HSE gives a Mg-on-Hf substitution (Mg_{Hf}) in hafnium(IV) oxide (HfO₂) (Pca2₁) (charge -1, spin 1/2, about C1 symmetry, nucleus: O with 3 Hf at 2.02 to 2.21 Å, 2.6 Å from the atom with the most spin) (remark: this charge is never the stable one; the electron may be partly the host's own) a smallest-magnitude principal value of the ¹⁷O hyperfine tensor of -0.95 MHz, an intermediate-magnitude principal value of the ¹⁷O hyperfine tensor of -1.14 MHz, a principal component of A(¹⁷O) with the largest absolute value of -35.8 MHz and a core-polarization contribution to the ¹⁷O isotropic hyperfine coupling constant of 9.65 MHz.